DFT results

An H atom (neighbours Zn at 1.66 Å (which has 3 O), Zn at 1.66 Å (3 O); nearest O at 2.66 and 2.76 Å) at an O vacancy with one H 3.5 Å away (charge -1; as H on metal; the missing O was bonded to 1 In and 3 Zn; the metals nearest to the vacant site are In at 1.6 Å, In at 1.8 Å, Zn at 2.0 Å, Zn at 3.6 Å and In at 3.9 Å) in amorphous InGaZnO4 (cooled at 270 K/ps) was studied in HSE06 on r²SCAN geometries (remark: such values missed their lab check, which had only other elements; a learned potential made the glass; metals trap two of the electrons, and in HSE06 such forms are almost never as stable as charge +1; includes a lasting rearrangement of the glass), where its nuclear quadrupole coupling constant C_Q of ²H equals 0.068 MHz and its EFG asymmetry parameter η equals 0.48.
Within HSE06 on r²SCAN geometries, an H atom (neighbours Ga at 1.76 Å (which has 4 O), In at 1.86 Å (5 O); nearest O at 2.38 and 2.53 Å) at interstitial H (charge -1; as H on metal; nearest metals Ga at 1.8 Å, In at 1.9 Å, In at 3.0 Å, In at 3.6 Å and In at 3.7 Å) in amorphous In-Ga oxide (In:Ga = 1:1) (remark: such values missed their lab check, which had only other elements; a learned potential made the glass; usually not the lowest form at this charge; includes a lasting rearrangement of the glass) is found to have a nuclear quadrupole coupling constant C_Q of ²H of 0.084 MHz and an EFG asymmetry parameter η of 0.05.
An H atom (neighbours Zn at 1.82 Å (which has 4 O), In at 1.96 Å (5 O); nearest O at 2.61 and 2.70 Å) at interstitial H (charge -1; as H on metal; nearest metals Zn at 1.8 Å, In at 2.0 Å, Zn at 2.8 Å, Zn at 3.0 Å and In at 3.0 Å) in amorphous In-Zn-O with In:Zn = 1:2 was studied in r2SCAN (remark: such values missed their lab check, which had only other elements; a learned potential made the glass; usually not the lowest form at this charge), where its nuclear quadrupole coupling constant C_Q of ²H equals 0.046 MHz and its EFG asymmetry parameter η equals 0.15.
Within r2SCAN, an H atom (neighbours Ga at 1.69 Å (which has 4 O), Ga at 1.88 Å (4 O); nearest O at 2.39 and 2.42 Å) at an O vacancy holding one H (charge +1; as H on metal; the missing O was bonded to 4 Ga; nearest metals Ga at 1.9 Å, Ga at 2.1 Å, Ga at 2.5 Å, Ga at 2.7 Å and Ga at 3.0 Å) in amorphous In-Ga oxide (In:Ga = 1:5) (remark: such values missed their lab check, which had only other elements; a learned potential made the glass; the structure isn't a minimum in HSE06; includes a lasting rearrangement of the glass) is found to have a nuclear quadrupole coupling constant C_Q of ²H of 0.041 MHz and an EFG asymmetry parameter η of 0.87.